Simulation summary

r2SCAN+rVV10 gives monoclinic CaY5As6 (space group C2/m) a CIE 1976 lightness of 62, an a* coordinate in CIELAB color space of 1, a yellowness (b*) of 3 and a colour coordinate C* (CIELAB) of 3.
r2SCAN meta-GGA predicts that triclinic GaPSeS3 (space group P1) has an elastic stiffness constant C44 of 28.3 GPa, an elastic stiffness constant C55 of 29.6 GPa, an elastic stiffness constant C66 of 15.4 GPa, an elastic stiffness constant C14 of 1.0 GPa, an elastic stiffness constant C15 of -0.8 GPa and an elastic stiffness constant C16 of 1.3 GPa.
r2SCAN meta-GGA predicts that hexagonal MgCuGa (space group P-62m) has an incompressibility of 82 GPa.
r2SCAN+rVV10 gives monoclinic KSn2I6 (space group C2/m) a formation energy from the elements of -0.69 eV per atom.
r2SCAN meta-GGA predicts that hexagonal Mg3NiRh2In3 (space group P-62m) has a Ni-3d N(E_F) per eV per Ni atom of 0.49, a Rh-4d N(E_F) per eV per Rh atom of 0.45, an In-5s N(E_F) per eV per In atom of 0.090 and an In-5p N(E_F) per eV per In atom of 0.44.
HSE06 hybrid DFT predicts that monoclinic CoPd3Cu (space group C2/m) has a theoretical band gap of 0.00 eV.
r2SCAN meta-GGA predicts that tetragonal Sr2ZnIn7 (space group P-4m2) has a calculated density of 6.25 g cm⁻³.
r2SCAN+rVV10 gives HgSnS (space group P3m1) an effective mass of holes in the a–b plane of 3.5 m_e and a hole effective mass along [001] of 0.13 m_e.
r2SCAN+rVV10 gives tetragonal lead tetrafluoride (space group I4/mmm) an average electron effective mass of 0.66 m_e.
r2SCAN shifted to the HSE06 gap gives AuIr(SO4)2 (space group C2/m) an E_onset (direct absorption, α = 1/μm) of 3.56 eV, a theoretical absorption onset relative to the band gap of 0.34 eV, an E_onset (direct absorption, α = 10/μm) of 4.15 eV, a 589 nm absorption coefficient due to k-conserving transitions of 0.00 per μm and an ideal solar cell efficiency η (thickness L = 0.5 μm, direct absorption) of 1.1 %.
r2SCAN meta-GGA predicts that ZrGa2 (space group Cmmm) has a CIE 1976 lightness of 78, an a* coordinate in CIELAB color space of 1, a yellowness (b*) of -1 and a colour coordinate C* (CIELAB) of 2.
r2SCAN+rVV10 gives C16H16ClNO3 (space group P21) a density-of-states mass of conduction electrons of 12 m_e, an effective density of states for electrons at room temperature of 1e+21 cm^-3, a spacing of the two lowest CBs of 0.00 eV, a hole mass of 6.2 m_e, a hole DOS effective mass of 6.4 m_e and an effective valence band density of states (300 K) of 4.1e+20 cm^-3.
r2SCAN meta-GGA predicts that hexagonal Mg3CoPd2In3 (space group P-62m) has a logarithmic volume derivative of the magnetic moment of 2.62 and an inverse volume compressibility of 79.0 GPa.
r2SCAN meta-GGA predicts that VPt9Sn2 (space group P4/mmm) has a closest Pt–Pt contact distance of 2.74 Å, a shortest V–Pt bond length of 2.74 Å and a shortest Pt–Sn bond length of 2.81 Å.
r2SCAN shifted to the HSE06 gap gives monoclinic YPdF7 (space group P2_1/c) an E_onset (direct absorption, α = 1/μm) of 4.27 eV, a theoretical absorption onset relative to the band gap of 0.15 eV, an E_onset (direct absorption, α = 10/μm) of 4.60 eV, a 589 nm absorption coefficient due to k-conserving transitions of 0.00 per μm and an ideal solar cell efficiency η (thickness L = 0.5 μm, direct absorption) of 0.0 %.
r2SCAN meta-GGA predicts that tetragonal Sc2Zr2BiSb (space group I4mm) (remark: metallic, and in good metals electrons carry most of the heat) has a B/G of 2.16, a longitudinal sound velocity of 4.35 km s⁻¹, a transverse sound velocity of 2.33 km s⁻¹, a mean sound velocity v_m of 2.60 km s⁻¹, a Θ_D of 270 K and a minimum lattice thermal conductivity κ_min of 0.61 W/(m K).